{"compound": "RbBe2(BO3)F2", "space_group": "R-3c", "system": "holes", "method": "r2SCAN + SOC", "Seebeck coefficient at 900 K (doping 1e+18 per cm³) [μV/K]": 831, "Seebeck coefficient at 900 K (doping 1e+19 per cm³) [μV/K]": 633, "Seebeck coefficient at 900 K (doping 1e+20 per cm³) [μV/K]": 435, "Seebeck coefficient at 900 K (doping 1e+21 per cm³) [μV/K]": 239}
{"compound": "La3(TeO6)(BO3)", "space_group": "P6_3", "system": "n-type conduction", "method": "r2SCAN + SOC", "Seebeck coefficient at 900 K (doping 1e+18 per cm³) [μV/K]": -696, "Seebeck coefficient at 900 K (doping 1e+19 per cm³) [μV/K]": -498, "Seebeck coefficient at 900 K (doping 1e+20 per cm³) [μV/K]": -301, "Seebeck coefficient at 900 K (doping 1e+21 per cm³) [μV/K]": -117}
{"compound": "kesterite CZGS", "space_group": "I-4", "system": "hole-type charge carriers", "method": "HSE06 + SOC", "Seebeck coefficient at 900 K (doping 1e+18 per cm³) [μV/K]": 743, "Seebeck coefficient at 900 K (doping 1e+19 per cm³) [μV/K]": 545, "Seebeck coefficient at 900 K (doping 1e+20 per cm³) [μV/K]": 349, "Seebeck coefficient at 900 K (doping 1e+21 per cm³) [μV/K]": 166}
{"compound": "Ag3PSe4", "space_group": "I-42m", "system": "n-type conduction", "method": "HSE06 + SOC", "Seebeck coefficient at 900 K (doping 1e+18 per cm³) [μV/K]": -406, "Seebeck coefficient at 900 K (doping 1e+19 per cm³) [μV/K]": -221, "Seebeck coefficient at 900 K (doping 1e+20 per cm³) [μV/K]": -105}
{"compound": "MgS (magnesium sulphide)", "space_group": "R3m", "system": "hole-type charge carriers", "method": "HSE06 + SOC", "Seebeck coefficient at 900 K (doping 1e+18 per cm³) [μV/K]": 796, "Seebeck coefficient at 900 K (doping 1e+19 per cm³) [μV/K]": 598, "Seebeck coefficient at 900 K (doping 1e+20 per cm³) [μV/K]": 403, "Seebeck coefficient at 900 K (doping 1e+21 per cm³) [μV/K]": 227}
{"compound": "Er2NiAs2", "space_group": "P63/mmc", "system": "electrons", "method": "DFT-HSE06", "Seebeck coefficient at 900 K (doping 1e+18 per cm³) [μV/K]": -26, "Seebeck coefficient at 900 K (doping 1e+19 per cm³) [μV/K]": -26, "Seebeck coefficient at 900 K (doping 1e+20 per cm³) [μV/K]": -28, "Seebeck coefficient at 900 K (doping 1e+21 per cm³) [μV/K]": -38}
{"compound": "Sr6SeS5", "space_group": "C2/m", "system": "hole-type charge carriers", "method": "HSE06 + SOC", "Seebeck coefficient at 900 K (doping 1e+18 per cm³) [μV/K]": 700, "Seebeck coefficient at 900 K (doping 1e+19 per cm³) [μV/K]": 502, "Seebeck coefficient at 900 K (doping 1e+20 per cm³) [μV/K]": 308, "Seebeck coefficient at 900 K (doping 1e+21 per cm³) [μV/K]": 140}
{"compound": "TlClO3", "space_group": "R3m", "system": "holes", "method": "r2SCAN + SOC", "Seebeck coefficient at 900 K (doping 1e+18 per cm³) [μV/K]": 865, "Seebeck coefficient at 900 K (doping 1e+19 per cm³) [μV/K]": 666, "Seebeck coefficient at 900 K (doping 1e+20 per cm³) [μV/K]": 468, "Seebeck coefficient at 900 K (doping 1e+21 per cm³) [μV/K]": 268}